Within PBEsol+D3(BJ), GeH₃BCl₅NSi (space group No. 11) (at 1 gigapascals) is found to have a calculated lowest direct band-gap energy E_dir of 4.920 eV.